DFT results

## am-InGaZnO4, O atom (bonded to 4 In; 2.46 Å from the defect) at an O vacancy (charge 0; the missing O was bonded to 3 In and 1 Zn; nearest metals In at 1.3 Å, In at 2.1 Å, Zn at 2.2 Å, In at 2.9 Å and Ga at 3.0 Å)
DFT (r2SCAN) results
remark: not checked against measurements; a learned potential made the glass; with the core hole its sign may differ
initial-state O 1s binding energy relative to the average for oxygen in the defect-free film: 0.69 eV
initial-state ΔBE(O 1s) vs. the same atom without the defect: 0.41 eV